Relaxed structures from a DFT study of Al on Si's site near the interface of Si3N4 on the polar faces of Al0.25Ga0.75N

They can include metastable forms and reference structures, such as a clean host or a free molecule. Learned potentials proposed many of the starting structures, and made any amorphous part.

A periodic cell (Al21Ga55H21N146Si49, net moment 1 μB), relaxed in HSE06:
292
Lattice="11.4786 0 0 -0.4415 11.4701 0 -0.3003 -0.2072 23.7841" pbc="T T T"
H 7.302 10.315 0.018
N 10.197 1.206 0.479
N 0.04 6.636 0.532
N 9.174 4.414 0.677
N 6.994 1.983 0.799
N 3.835 2.718 0.833
N 0.752 3.527 0.838
N 6.095 5.031 0.769
N 2.125 8.902 0.842
N 10.564 9.685 0.825
N 4.307 11.076 0.77
N 8.308 7.375 0.918
N 5.246 8.043 0.913
N 1.637 0.419 0.955
N 3.103 5.808 0.961
N 7.473 10.422 1.005
Ga 8.744 2.503 1.246
Ga 10.142 7.861 1.332
Al 9.253 10.972 1.32
Ga 6.541 0.276 1.42
Ga 3.365 0.896 1.431
Al 0.408 1.682 1.356
Ga 5.69 3.193 1.396
Ga 10.952 4.876 1.393
Ga 7.837 5.577 1.445
Ga 1.79 7.052 1.371
Al 0.84 10.191 1.42
Ga 2.581 4.096 1.457
Al 4.766 6.269 1.453
Ga 6.989 8.633 1.542
Ga 3.902 9.329 1.493
N 9.229 10.936 3.235
N 0.359 1.755 3.271
N 8.794 2.515 3.253
N 10.965 4.845 3.306
N 10.104 7.84 3.291
N 0.863 10.074 3.326
N 6.53 0.203 3.368
N 3.496 0.953 3.378
N 5.665 3.319 3.355
N 2.577 4.052 3.402
N 7.829 5.545 3.367
N 4.83 6.326 3.372
N 1.734 7.11 3.367
N 6.951 8.611 3.449
N 3.9 9.318 3.417
Ga 1.689 0.445 3.911
Ga 10.1 1.241 3.94
Ga 7 2.011 3.927
Al 3.044 5.826 3.914
Ga 10.548 9.645 3.928
Ga 3.906 2.753 3.985
Ga 0.805 3.519 3.962
Ga 9.205 4.284 3.951
Al 6.091 5.053 3.973
Ga -0.032 6.605 3.988
Ga 8.333 7.34 3.976
Al 5.219 8.075 4.01
Al 2.141 8.85 3.992
Ga 7.455 10.432 3.967
Ga 4.348 11.141 4.029
N 3.003 5.833 5.841
N 1.697 0.455 5.885
N 10.099 1.222 5.892
N 6.991 1.952 5.9
N 3.898 2.744 5.926
N 0.777 3.538 5.916
N 9.254 4.292 5.901
N 6.111 5.035 5.858
N -0.031 6.55 5.936
N 8.337 7.353 5.911
N 5.197 8.121 5.887
N 2.167 8.844 5.892
N 10.536 9.645 5.878
N 7.425 10.449 5.919
N 4.373 11.123 5.978
Al 6.551 0.206 6.529
Ga 8.764 2.491 6.514
Ga 5.671 3.251 6.531
Ga 2.571 4.043 6.518
Al 10.985 4.793 6.521
Ga 7.876 5.551 6.496
Ga 4.776 6.312 6.51
Al 1.724 7.082 6.479
Ga 10.116 7.866 6.528
Ga 6.979 8.637 6.501
Al 3.9 9.357 6.512
Ga 0.834 10.139 6.537
Ga 9.213 10.911 6.541
Ga 3.457 0.957 6.554
Ga 0.387 1.731 6.551
N 6.54 0.206 8.434
N 10.994 4.777 8.418
N 7.83 5.543 8.432
N 1.728 7.073 8.364
N 6.95 8.617 8.444
N 3.932 9.318 8.398
N 3.429 0.989 8.514
N 0.418 1.689 8.522
N 8.761 2.49 8.458
N 5.635 3.273 8.489
N 2.612 3.993 8.479
N 4.829 6.303 8.469
N 10.108 7.898 8.467
N 0.85 10.177 8.505
N 9.213 10.908 8.493
Ga 9.201 4.3 9.028
Al 6.109 5.022 9.048
Ga -0.035 6.591 9.018
Ga 8.317 7.35 9.012
Al 5.227 8.078 9.022
Al 1.723 0.44 9.148
Ga 10.093 1.225 9.112
Ga 6.983 1.987 9.092
Al 3.9 2.744 9.097
Ga 0.845 3.501 9.128
Ga 3.024 5.801 9.085
Ga 2.162 8.836 9.079
Ga 7.429 10.398 9.083
Ga 4.312 11.12 9.055
Ga 10.562 9.682 9.179
N 6.13 4.988 10.941
N -0.018 6.625 10.942
N 8.345 7.372 10.92
N 5.216 8.07 10.908
N 3.904 2.747 10.998
N 9.196 4.301 10.954
N 2.966 5.819 11.033
N 2.191 8.767 11.023
N 7.43 10.4 11.049
N 4.265 11.03 10.996
N 1.696 0.436 11.061
N 10.077 1.285 11.067
N 7.04 1.966 11.066
N 0.818 3.475 11.134
N 10.557 9.741 11.189
Ga 10.97 4.853 11.522
Ga 6.461 0.152 11.592
Al 0.372 1.678 11.637
Al 8.787 2.569 11.582
Ga 5.668 3.217 11.623
Ga 7.861 5.613 11.575
Ga 4.783 6.259 11.553
Ga 10.101 7.89 11.596
Ga 6.982 8.582 11.563
Al 3.919 9.244 11.59
Ga 3.477 0.944 11.693
Al 1.671 7.055 11.663
Ga 9.133 11.01 11.749
Ga 2.604 4.039 11.777
Ga 0.964 10.082 11.818
H 0.33 1.422 13.24
H 3.718 1.127 13.288
N 6.067 0.005 13.423
N 8.933 2.949 13.391
N 10.797 5.196 13.451
N 8.078 5.775 13.486
N 5.008 6.086 13.453
N 1.394 7.142 13.54
N 9.993 7.814 13.493
N 6.975 8.27 13.453
N 4.072 8.666 13.537
N 5.548 3.127 13.726
N 2.935 4.255 13.66
N 1.63 9.832 13.653
N 8.993 0.017 13.813
H -0.017 4.532 13.87
Si 9.148 4.574 13.924
H 4.278 9.605 13.912
H 6.517 3.372 13.953
Si 8.396 7.414 14.007
Si 5.484 7.6 14.039
Si -0.21 6.84 14.109
Si 4.535 4.639 14.206
H 0.409 2.644 14.289
Si 2.372 8.382 14.261
Si 5.562 1.337 14.441
H 9.274 10.998 14.396
Si 6.929 11.193 14.486
Si 8.793 1.734 14.571
N 0.536 3.359 15.011
Al 0.794 10.605 14.961
N 7.215 1.391 15.144
Si 2.159 3.889 15.126
N 1.444 0.884 15.53
N 9.197 4.357 15.593
N 10.541 10.689 15.613
N 3.337 2.709 15.717
N 8.46 7.864 15.716
N 4.64 0.461 15.785
N 10.023 1.875 15.798
N 5.664 7.657 15.755
N 6.575 10.181 15.788
N 4.674 4.813 15.939
N -0.387 6.801 15.863
Si 10.589 3.479 16.03
N 2.768 8.117 15.99
Si 11.234 0.808 16.224
Si 3.033 1.154 16.225
N 1.93 5.245 16.244
H 9.05 5.161 16.186
Si 7.021 8.589 16.288
Si 9.814 7.611 16.749
Si 4.334 7.946 16.734
Si 4.512 3.334 16.842
N 1.328 10.209 16.771
Si 5.27 10.866 16.785
H 6.388 2.049 16.917
Si 0.481 5.759 17.004
Si 3.422 5.39 17.051
Si -0.336 10.241 17.168
Si 2.502 9.238 17.431
N 4.244 9.585 17.392
N 11.055 4.22 17.47
N 5.67 2.354 17.579
H 6.809 6.072 17.691
N 10.366 8.922 17.801
N -0.161 0.348 17.923
N 2.621 1.343 17.859
N 9.403 6.457 17.94
N 4.026 6.708 17.934
N 6.846 0.128 18.035
N 7.081 8.776 18.004
N 3.48 4.005 18.059
H 2.021 0.63 18.24
N 0.605 6.743 18.439
H 8.709 2.162 18.598
Si 7.932 6.015 18.642
Si 7.367 10.364 18.733
Si 2.666 2.747 18.828
Si 10.053 3.901 18.915
Si 5.909 1.287 19.011
N 9.63 2.223 19.019
N 8.349 4.449 19.19
Si 10.567 6.527 19.227
N 2.095 8.866 19.171
Si 10.341 0.696 19.324
N 8.97 10.67 19.369
Si 10.12 9.308 19.491
Si 6.493 8.132 19.565
Si 4.261 6.29 19.66
N 4.977 -0.041 19.814
N 1.279 3.041 19.833
Si 1.603 7.279 19.776
N 10.922 4.993 19.935
N 3.791 2.325 20.024
N 5.415 4.921 20.023
N 2.558 5.871 20.124
N 7.494 6.872 20.098
N 4.885 7.934 20.108
N 6.392 2.504 20.217
N 9.893 7.786 20.17
N 6.629 9.761 20.168
Si 7.099 4.078 20.288
N 2.134 0.329 20.381
Si 1.716 10.073 20.426
Si 1.115 4.673 20.471
N -0.026 9.898 20.455
Si 4.894 3.386 20.623
Si 4.78 9.752 20.649
Si 3.768 0.749 20.664
Si 1.122 1.608 20.92
N 10.984 0.937 21.027
H -0.386 10.7 20.984
Si 8.688 7.384 21.318
H 0.151 8.231 21.347
N 0.695 7.37 21.394
N 3.142 9.896 21.514
Si 7.258 10.098 21.766
N 8.37 0.284 22.024
N 7.348 4.334 22.029
N 0.768 4.838 22.184
N 9.541 6.04 22.214
N 8.194 8.749 22.175
H 7.563 0.83 22.344
N 4.07 0.946 22.341
N 4.518 3.654 22.28
N 5.529 10.154 22.252
Si 9.806 1.262 22.393
N 1.669 2.309 22.401
N 10.107 3.042 22.389
H 5.473 6.148 22.398
Si -0.171 6.248 22.491
Si 8.957 4.413 22.688
Si 5.77 4.758 22.8
Si 4.052 10.832 22.805
Si 3.425 2.421 22.896
Si 0.367 3.358 22.899
H 1.893 8.682 23.606
H 10.214 9.46 23.587
H 7.954 7.327 23.693
H 4.975 7.885 23.678

A periodic cell (Al21Ga55H21N146Si49, charge -1), relaxed in HSE06:
292
Lattice="11.4786 0 0 -0.4415 11.4701 0 -0.3003 -0.2072 23.7841" pbc="T T T"
H 7.296 10.314 0.016
N 10.199 1.203 0.474
N 0.039 6.632 0.535
N 9.174 4.41 0.677
N 6.993 1.98 0.798
N 3.833 2.716 0.831
N 0.752 3.524 0.836
N 6.094 5.029 0.767
N 2.124 8.9 0.841
N 10.563 9.682 0.823
N 4.308 11.075 0.77
N 8.306 7.373 0.917
N 5.245 8.041 0.911
N 1.637 0.416 0.953
N 3.101 5.807 0.96
N 7.472 10.42 1.003
Ga 8.745 2.499 1.243
Ga 10.14 7.858 1.333
Al 9.252 10.971 1.317
Ga 6.54 0.274 1.42
Ga 3.364 0.894 1.43
Al 0.407 1.679 1.354
Ga 5.689 3.191 1.394
Ga 10.952 4.872 1.393
Ga 7.836 5.574 1.444
Ga 1.788 7.05 1.372
Al 0.839 10.189 1.42
Ga 2.58 4.094 1.455
Al 4.765 6.268 1.453
Ga 6.989 8.631 1.542
Ga 3.901 9.329 1.492
N 8.792 2.514 3.25
N 9.227 10.935 3.231
N 0.358 1.754 3.268
N 10.963 4.844 3.305
N 10.101 7.839 3.29
N 0.861 10.073 3.325
N 6.528 0.202 3.366
N 3.494 0.952 3.376
N 5.663 3.318 3.353
N 2.575 4.051 3.4
N 7.827 5.545 3.366
N 4.828 6.325 3.371
N 1.732 7.109 3.367
N 6.949 8.61 3.448
N 3.898 9.317 3.416
Ga 1.687 0.444 3.915
Ga 10.098 1.239 3.941
Ga 6.998 2.01 3.929
Al 3.042 5.825 3.918
Ga 10.546 9.645 3.93
Ga 3.904 2.752 3.986
Ga 0.803 3.518 3.964
Ga 9.203 4.283 3.953
Al 6.089 5.052 3.975
Ga -0.035 6.605 3.991
Ga 8.33 7.339 3.98
Al 5.217 8.075 4.013
Al 2.139 8.85 3.995
Ga 7.453 10.432 3.97
Ga 4.346 11.141 4.032
N 3 5.835 5.841
N 1.693 0.455 5.884
N 10.095 1.221 5.888
N 6.987 1.951 5.897
N 3.895 2.744 5.924
N 0.774 3.539 5.915
N 9.25 4.293 5.899
N 6.107 5.035 5.857
N -0.034 6.552 5.936
N 8.335 7.354 5.912
N 5.194 8.122 5.888
N 2.164 8.845 5.892
N 10.532 9.646 5.876
N 7.422 10.449 5.917
N 4.37 11.124 5.977
Al 6.548 0.206 6.536
Ga 8.761 2.49 6.519
Ga 5.668 3.251 6.537
Ga 2.569 4.043 6.523
Al 10.981 4.795 6.525
Ga 7.873 5.552 6.502
Ga 4.774 6.313 6.516
Al 1.721 7.083 6.485
Ga 10.112 7.87 6.538
Ga 6.976 8.64 6.511
Al 3.897 9.358 6.519
Ga 0.828 10.139 6.547
Ga 9.209 10.911 6.549
Ga 3.453 0.957 6.562
Ga 0.382 1.731 6.558
N 6.537 0.207 8.434
N 10.988 4.78 8.415
N 7.826 5.544 8.433
N 1.724 7.075 8.367
N 6.947 8.62 8.448
N 3.927 9.319 8.4
N 3.424 0.991 8.515
N 0.412 1.692 8.518
N 8.755 2.49 8.455
N 5.631 3.274 8.489
N 2.61 3.995 8.477
N 4.826 6.305 8.47
N 10.105 7.905 8.473
N 0.842 10.178 8.508
N 9.208 10.907 8.49
Ga 9.196 4.298 9.036
Ga -0.041 6.594 9.026
Ga 8.314 7.352 9.022
Al 5.223 8.081 9.03
Ga 10.084 1.221 9.129
Ga 6.979 1.987 9.105
Al 3.896 2.745 9.107
Ga 0.841 3.504 9.134
Al 6.106 5.022 9.056
Ga 3.021 5.802 9.092
Ga 2.156 8.84 9.09
Ga 7.429 10.404 9.108
Ga 4.311 11.122 9.07
Al 1.714 0.442 9.157
Ga 10.552 9.694 9.211
N 6.127 4.987 10.946
N -0.024 6.629 10.944
N 8.343 7.372 10.926
N 5.212 8.07 10.911
N 3.9 2.751 11.001
N 9.19 4.301 10.953
N 2.966 5.822 11.035
N 2.186 8.769 11.03
N 4.259 11.033 11.001
N 1.678 0.436 11.058
N 10.067 1.286 11.058
N 7.033 1.97 11.069
N 0.817 3.488 11.124
N 7.426 10.405 11.057
N 10.547 9.753 11.209
Ga 10.962 4.854 11.53
Ga 6.459 0.156 11.621
Al 0.354 1.688 11.639
Al 8.786 2.562 11.597
Ga 5.663 3.213 11.639
Ga 7.86 5.612 11.586
Ga 4.782 6.26 11.561
Ga 10.1 7.904 11.604
Ga 6.981 8.593 11.565
Al 3.916 9.249 11.6
Ga 3.455 0.943 11.709
Al 1.667 7.055 11.666
Ga 2.603 4.04 11.787
Ga 0.955 10.087 11.84
Ga 9.111 11.039 11.876
H 0.274 1.504 13.22
H 3.605 1.116 13.28
N 6.03 0.009 13.443
N 8.943 2.954 13.394
N 10.784 5.205 13.449
N 8.077 5.775 13.497
N 5.02 6.082 13.456
N 1.396 7.125 13.542
N 9.997 7.821 13.501
N 6.982 8.268 13.451
N 4.087 8.653 13.537
N 8.95 0.051 13.728
N 5.561 3.126 13.74
N 2.947 4.27 13.665
N 1.657 9.805 13.663
H -0.031 4.54 13.88
Si 9.144 4.566 13.936
H 4.284 9.596 13.911
H 6.534 3.371 13.953
Si 8.4 7.414 14.004
Si 5.498 7.594 14.039
Si -0.211 6.835 14.109
Si 4.549 4.637 14.22
H 0.442 2.669 14.316
Si 2.389 8.354 14.262
Si 6.968 11.199 14.441
Si 5.62 1.34 14.485
Si 8.849 1.659 14.513
N 0.533 3.432 14.996
Al 0.956 10.631 15.02
Si 2.163 3.906 15.129
H 9.754 10.47 15.111
N 7.257 1.386 15.161
N 1.471 0.903 15.451
N 9.196 4.349 15.606
N 10.628 10.661 15.589
N 3.36 2.756 15.73
N 8.472 7.883 15.712
N 4.638 0.49 15.792
N 10.084 1.847 15.766
N 5.691 7.65 15.755
N 6.58 10.19 15.77
N -0.387 6.796 15.868
Si 10.594 3.468 16.017
N 4.701 4.839 15.954
N 2.805 8.076 15.982
Si -0.096 0.855 16.162
Si 2.985 1.2 16.173
H 9.066 5.154 16.199
N 1.943 5.258 16.262
Si 7.026 8.609 16.278
Si 9.809 7.596 16.75
Si 4.362 7.943 16.729
N 1.302 10.079 16.812
Si 5.264 10.874 16.758
H 6.409 2.061 16.919
Si 4.531 3.35 16.851
Si 0.487 5.755 17.006
Si 3.438 5.401 17.056
Si -0.315 10.214 17.204
Si 2.509 9.182 17.447
N 4.251 9.579 17.385
N 11.056 4.218 17.467
N 5.696 2.374 17.587
H 6.806 6.064 17.697
N 2.62 1.366 17.835
N 10.306 8.928 17.796
N -0.147 0.334 17.884
N 9.399 6.448 17.945
N 4.043 6.716 17.946
N 6.846 0.126 18.031
N 7.084 8.778 18.001
N 3.502 4.021 18.077
H 2.052 0.63 18.223
N 0.602 6.75 18.445
H 8.765 2.146 18.482
Si 7.929 6.006 18.647
Si 7.365 10.368 18.726
Si 2.673 2.751 18.814
Si 10.059 3.898 18.904
Si 5.918 1.286 19.002
N 9.638 2.218 18.996
N 8.352 4.444 19.198
Si 10.566 6.522 19.227
N 2.126 8.841 19.204
Si 10.358 0.694 19.284
N 8.971 10.678 19.366
Si 10.103 9.305 19.492
Si 6.497 8.135 19.559
Si 4.266 6.291 19.663
N 4.982 -0.042 19.817
N 1.285 3.041 19.829
Si 1.604 7.271 19.789
N 10.924 4.988 19.936
N 3.782 2.326 20.03
N 5.421 4.921 20.036
N 2.559 5.866 20.133
N 7.495 6.873 20.099
N 4.894 7.934 20.119
N 6.388 2.497 20.225
N 9.896 7.781 20.175
N 6.635 9.762 20.167
Si 7.101 4.066 20.29
N 2.14 0.321 20.378
N -0.025 9.896 20.437
Si 1.724 10.064 20.425
Si 1.118 4.667 20.469
Si 4.892 3.383 20.621
Si 4.784 9.752 20.648
Si 3.772 0.75 20.66
Si 1.129 1.607 20.907
H -0.379 10.711 20.949
N 10.988 0.941 21.006
Si 8.687 7.381 21.317
N 0.693 7.368 21.408
H 0.149 8.228 21.355
N 3.146 9.893 21.524
Si 7.262 10.097 21.762
N 8.374 0.281 22.024
N 7.348 4.328 22.033
N 0.768 4.834 22.185
N 9.539 6.036 22.217
N 8.198 8.748 22.177
H 7.57 0.826 22.348
N 4.071 0.945 22.34
N 4.516 3.653 22.281
N 5.536 10.156 22.254
Si 9.812 1.258 22.376
N 1.667 2.304 22.398
N 10.107 3.038 22.386
H 5.473 6.148 22.402
Si -0.173 6.244 22.493
Si 8.957 4.409 22.687
Si 5.769 4.756 22.796
Si 4.055 10.831 22.803
Si 3.424 2.419 22.892
Si 0.368 3.353 22.896
H 1.892 8.68 23.605
H 10.212 9.456 23.586
H 7.953 7.327 23.692
H 4.975 7.885 23.676

A periodic cell (Al21Ga55H21N146Si49, charge +1), relaxed in HSE06:
292
Lattice="11.4786 0 0 -0.4415 11.4701 0 -0.3003 -0.2072 23.7841" pbc="T T T"
H 7.293 10.322 0.017
N 10.191 1.214 0.497
N 0.039 6.643 0.53
N 9.171 4.425 0.678
N 6.993 1.991 0.796
N 3.838 2.726 0.838
N 0.751 3.534 0.845
N 6.096 5.041 0.778
N 2.122 8.906 0.836
N 10.559 9.692 0.822
N 4.306 11.083 0.769
N 8.306 7.381 0.915
N 5.243 8.047 0.909
N 1.634 0.425 0.951
N 3.101 5.811 0.956
N 7.47 10.428 1.003
Ga 8.734 2.517 1.257
Ga 10.139 7.867 1.327
Al 9.247 10.972 1.326
Ga 6.54 0.284 1.419
Ga 3.363 0.901 1.428
Al 0.409 1.688 1.363
Ga 5.69 3.2 1.399
Ga 10.949 4.882 1.395
Ga 1.79 7.055 1.368
Al 0.838 10.196 1.413
Ga 2.582 4.102 1.459
Ga 7.837 5.587 1.451
Al 4.762 6.275 1.454
Ga 6.986 8.637 1.536
Ga 3.9 9.333 1.486
N 9.224 10.936 3.236
N 0.355 1.755 3.273
N 8.789 2.517 3.256
N 10.96 4.843 3.306
N 10.1 7.838 3.286
N 0.859 10.073 3.32
N 6.528 0.205 3.365
N 3.493 0.953 3.375
N 5.663 3.319 3.356
N 2.574 4.05 3.401
N 7.826 5.545 3.37
N 4.826 6.324 3.37
N 1.731 7.107 3.362
N 6.947 8.611 3.443
N 3.897 9.317 3.41
Ga 1.686 0.443 3.903
Ga 10.095 1.24 3.936
Ga 6.996 2.011 3.926
Al 3.042 5.823 3.91
Ga 10.544 9.642 3.919
Ga 3.904 2.752 3.979
Ga 0.803 3.52 3.958
Ga 9.202 4.286 3.953
Al 6.087 5.052 3.971
Ga -0.035 6.604 3.98
Ga 8.328 7.34 3.97
Al 5.215 8.073 4.002
Al 2.139 8.847 3.981
Ga 7.449 10.43 3.961
Ga 4.345 11.139 4.018
N 3 5.823 5.836
N 1.692 0.448 5.878
N 10.092 1.216 5.889
N 6.988 1.947 5.9
N 3.895 2.739 5.922
N 0.774 3.531 5.914
N 9.25 4.286 5.904
N 6.105 5.029 5.857
N -0.035 6.541 5.928
N 8.33 7.346 5.905
N 5.192 8.112 5.88
N 2.165 8.833 5.88
N 10.528 9.636 5.869
N 7.417 10.442 5.913
N 4.37 11.117 5.967
Al 6.544 0.201 6.518
Ga 3.457 0.95 6.536
Ga 0.382 1.724 6.533
Ga 8.759 2.485 6.508
Ga 5.666 3.246 6.525
Ga 2.569 4.036 6.51
Al 10.983 4.786 6.514
Ga 7.869 5.545 6.488
Ga 4.77 6.305 6.503
Al 1.72 7.07 6.464
Ga 10.11 7.853 6.51
Ga 6.971 8.629 6.489
Al 3.898 9.35 6.496
Ga 0.829 10.126 6.511
Ga 9.204 10.903 6.523
N 1.724 7.051 8.349
N 6.532 0.2 8.425
N 10.995 4.762 8.416
N 7.821 5.531 8.426
N 10.101 7.874 8.449
N 6.941 8.603 8.435
N 3.93 9.308 8.382
N 3.427 0.976 8.496
N 0.411 1.676 8.515
N 8.758 2.48 8.461
N 5.629 3.261 8.488
N 2.607 3.976 8.48
N 4.819 6.29 8.466
N 0.842 10.154 8.478
N 9.199 10.898 8.48
Ga 9.198 4.296 9.012
Al 6.1 5.012 9.04
Ga -0.035 6.58 9.007
Ga 8.308 7.339 8.996
Al 5.217 8.065 9.011
Ga 2.162 8.813 9.041
Ga 4.307 11.107 9.038
Al 1.724 0.416 9.094
Ga 10.086 1.21 9.082
Ga 6.976 1.977 9.082
Al 3.896 2.726 9.09
Ga 0.843 3.487 9.108
Ga 3.017 5.785 9.081
Ga 10.547 9.657 9.13
Ga 7.411 10.385 9.06
N 9.203 4.3 10.937
N 6.119 4.976 10.94
N -0.015 6.607 10.935
N 8.333 7.361 10.905
N 5.201 8.057 10.902
N 1.684 0.4 11.002
N 3.899 2.718 10.995
N 2.953 5.787 11.035
N 2.192 8.735 10.978
N 7.407 10.389 11.031
N 4.257 11.019 10.982
N 10.091 1.265 11.077
N 7.048 1.959 11.065
N 10.526 9.709 11.127
N 0.81 3.426 11.162
Al 0.391 1.621 11.506
Ga 10.975 4.84 11.512
Ga 4.769 6.247 11.544
Ga 6.967 8.566 11.545
Ga 6.446 0.147 11.583
Al 8.796 2.573 11.55
Ga 5.663 3.203 11.611
Ga 7.853 5.604 11.554
Ga 10.091 7.865 11.576
Al 3.902 9.237 11.569
Ga 3.457 0.911 11.677
Al 1.675 7.043 11.667
Ga 0.926 10.023 11.714
Ga 9.118 10.972 11.68
Ga 2.605 4.007 11.778
H 3.534 1.049 13.27
N 6.052 0.028 13.422
H 0.543 0.915 13.396
N 9.007 2.973 13.353
N 10.842 5.195 13.45
N 6.954 8.267 13.44
N 8.085 5.773 13.461
N 4.959 6.098 13.454
N 1.403 7.174 13.545
N 9.986 7.807 13.477
N 4.022 8.725 13.531
N 1.437 9.841 13.548
N 5.535 3.135 13.722
N 2.893 4.205 13.67
N 8.994 0.035 13.763
H 6.492 3.428 13.947
H 0.016 4.519 13.855
Si 9.184 4.603 13.901
H 4.268 9.662 13.888
Si 8.386 7.413 13.991
Si 5.442 7.623 14.021
Si -0.194 6.859 14.103
Si 4.488 4.638 14.193
Si 2.289 8.499 14.251
H 9.269 11.001 14.306
H 0.374 2.453 14.402
Si 5.632 1.375 14.472
Si 8.769 1.764 14.489
Al 0.65 11.087 14.501
Si 6.934 11.195 14.459
N 7.255 1.416 15.099
N 0.519 3.192 15.08
Si 2.14 3.787 15.142
N 9.23 4.422 15.568
N 10.64 10.867 15.644
N 3.312 2.589 15.701
N 5.651 7.69 15.735
N 8.471 7.867 15.703
N 6.669 10.2 15.796
N 4.875 0.536 15.859
N 9.816 1.947 15.86
N 4.619 4.775 15.918
N -0.375 6.815 15.856
N 1.787 11.257 15.888
N 2.72 8.241 15.995
Si 10.565 3.492 16.051
H 9.088 5.236 16.146
N 1.894 5.196 16.217
Si 3.255 1.028 16.328
Si 7.034 8.587 16.284
Si 10.654 0.743 16.506
Si 9.841 7.643 16.733
Si 4.312 7.978 16.702
Si 4.472 3.309 16.837
Si 5.385 10.883 16.811
H 6.409 2.123 16.955
Si 3.389 5.383 17.026
Si 0.473 5.76 17
N 1.444 10.452 17.036
Si -0.223 10.321 17.187
N 4.304 9.612 17.393
N 11.033 4.217 17.489
Si 2.566 9.289 17.486
N 5.681 2.412 17.611
H 6.821 6.096 17.678
N 10.424 8.994 17.754
N 2.65 1.389 17.878
N 9.416 6.499 17.929
N 3.986 6.723 17.89
N 11.209 0.381 18.02
N 3.453 4.014 18.043
N 7.098 8.788 18.003
N 6.909 0.159 18.067
H 2.225 0.603 18.343
N 0.61 6.754 18.427
Si 7.947 6.042 18.628
Si 2.659 2.77 18.849
Si 7.379 10.361 18.764
Si 10.042 3.908 18.939
Si 5.931 1.319 19.022
H 8.588 2.233 19.096
N 9.6 2.233 19.097
N 8.352 4.479 19.19
Si 10.577 6.539 19.222
N 2.102 8.874 19.175
N 8.966 10.654 19.428
Si 10.279 0.704 19.484
Si 10.146 9.322 19.474
Si 4.25 6.299 19.631
Si 6.488 8.133 19.56
N 4.987 -0.011 19.806
N 1.263 3.043 19.848
Si 1.605 7.283 19.773
N 10.923 5.011 19.937
N 3.787 2.359 20.048
N 5.409 4.94 20.008
N 2.557 5.874 20.115
N 7.502 6.884 20.091
N 9.901 7.806 20.147
N 4.876 7.937 20.081
N 6.414 2.535 20.228
N 6.619 9.757 20.177
Si 7.088 4.136 20.29
N 2.144 0.345 20.388
N -0.006 9.911 20.439
Si 1.732 10.09 20.428
Si 1.11 4.68 20.479
Si 4.903 3.408 20.636
Si 4.786 9.766 20.649
Si 3.781 0.776 20.669
Si 1.133 1.617 20.947
H -0.376 10.676 21.012
N 10.997 0.922 21.105
Si 8.699 7.403 21.31
H 0.156 8.239 21.337
N 0.697 7.377 21.385
N 3.153 9.911 21.508
Si 7.263 10.108 21.772
N 8.371 0.306 22.017
N 7.346 4.374 22.03
N 0.769 4.849 22.188
N 9.547 6.058 22.205
N 8.207 8.764 22.171
H 7.556 0.854 22.31
N 4.082 0.962 22.344
N 4.529 3.672 22.29
N 5.534 10.167 22.252
N 1.68 2.327 22.415
N 10.107 3.054 22.398
H 5.461 6.166 22.406
Si 9.802 1.276 22.451
Si -0.169 6.26 22.494
Si 8.957 4.433 22.691
Si 5.771 4.781 22.814
Si 4.059 10.847 22.809
Si 3.436 2.438 22.903
Si 0.37 3.371 22.909
H 1.891 8.683 23.601
H 10.203 9.466 23.585
H 7.951 7.323 23.689
H 4.971 7.882 23.674
